Simulation summary

crystal & space group & case & theory & result \\
\hline
BaZn2As2 & P-3m1 & -2% biaxial strain in the (0001) plane & r2SCAN-L & calculated smallest direct gap 0.697 eV \\
La4Ir3Zn & Pmm2 & - & PET-MAD-S 1.6 (machine-learned potential) & volume 24 Å³ per atom \\